Simulation summary

BaZnSe2O6 (P21/c, no. 14) by derived from HSE06, and from the study of self-trapping (r²SCAN+rVV10, with the carrier's self-interaction removed), with any spin-orbit correction → calculated band gap, with any spin-orbit shift, less the depth of the self-trapped hole's level 3.39 eV
TmLiSiO4 (Pnma, no. 62) by derived from HSE06, and from the study of self-trapping (r²SCAN, with the carrier's self-interaction removed), with any spin-orbit correction (remark: 4f levels left out) → calculated band gap, with any spin-orbit shift, less the depth of the self-trapped hole's level 4.22 eV
Ruddlesden–Popper Zr2Ba3O7 by derived from HSE06, and from the study of self-trapping (r²SCAN, with the carrier's self-interaction removed), with any spin-orbit correction → calculated band gap, with any spin-orbit shift, less the depth of the self-trapped hole's level 3.09 eV
ordered Mg0.75Cd0.25O (P-43m, no. 215) by derived from HSE06, and from the study of self-trapping (r²SCAN+rVV10, with the carrier's self-interaction removed), with any spin-orbit correction → calculated band gap, with any spin-orbit shift, less the depth of the self-trapped hole's level 2.66 eV
beta-strontium carbodiimide (R-3m, no. 166) by derived from HSE06, and from the study of self-trapping (r²SCAN, with the carrier's self-interaction removed), with any spin-orbit correction → calculated band gap, with any spin-orbit shift, less the depth of the self-trapped hole's level 3.22 eV
BeLi2GeO4 (I-4, no. 82) by derived from HSE06, and from the study of self-trapping (r²SCAN, with the carrier's self-interaction removed), with any spin-orbit correction → calculated band gap, with any spin-orbit shift, less the depth of the self-trapped hole's level 4.20 eV
cubic strontium titanium oxide (Pm-3m, no. 221) by derived from HSE06, and from the study of self-trapping (r²SCAN, with the carrier's self-interaction removed), with any spin-orbit correction → calculated band gap, with any spin-orbit shift, less the depth of the self-trapped hole's level 2.42 eV
(NH3OH)2C4O4N10·H2O (P21, no. 4) by derived from HSE06, and from the study of self-trapping (r²SCAN+rVV10, with the carrier's self-interaction removed), with any spin-orbit correction → calculated band gap, with any spin-orbit shift, less the depth of the self-trapped hole's level 2.18 eV
CuCsO (I4/mmm, no. 139) by derived from HSE06, and from the study of self-trapping (r²SCAN+rVV10, with the carrier's self-interaction removed), with any spin-orbit correction → calculated band gap, with any spin-orbit shift, less the depth of the self-trapped hole's level 1.84 eV
LaSeS5 (P1, no. 1) by derived from HSE06, and from the study of self-trapping (r²SCAN+rVV10, with the carrier's self-interaction removed), with any spin-orbit correction → calculated band gap, with any spin-orbit shift, less the depth of the self-trapped hole's level 0.62 eV
SnTi3O8 (Cmmm, no. 65) by derived from HSE06, and from the study of self-trapping (r²SCAN, with the carrier's self-interaction removed), with any spin-orbit correction → calculated band gap, with any spin-orbit shift, less the depth of the self-trapped hole's level 2.32 eV
SbB3O6 (C2, no. 5) by derived from HSE06, and from the study of self-trapping (r²SCAN, with the carrier's self-interaction removed), with any spin-orbit correction → calculated band gap, with any spin-orbit shift, less the depth of the self-trapped hole's level 3.81 eV
ordered Sr0.8Ca0.2Cl2 (R-3m, no. 166) by derived from HSE06, and from the study of self-trapping (r²SCAN, with the carrier's self-interaction removed), with any spin-orbit correction → calculated band gap, with any spin-orbit shift, less the depth of the self-trapped hole's level 3.37 eV
γ-SnF2 (P41212) by derived from HSE06+D3, and from the study of self-trapping (r²SCAN, with the carrier's self-interaction removed), with any spin-orbit correction → calculated band gap, with any spin-orbit shift, less the depth of the self-trapped hole's level 1.78 eV
Sn2CaF6 (P-1, no. 2) by derived from HSE06, and from the study of self-trapping (r²SCAN+rVV10, with the carrier's self-interaction removed), with any spin-orbit correction → calculated band gap, with any spin-orbit shift, less the depth of the self-trapped hole's level 2.01 eV
CaCN2 (R-3m) by derived from HSE06, and from the study of self-trapping (r²SCAN, with the carrier's self-interaction removed), with any spin-orbit correction → calculated band gap, with any spin-orbit shift, less the depth of the self-trapped hole's level 3.95 eV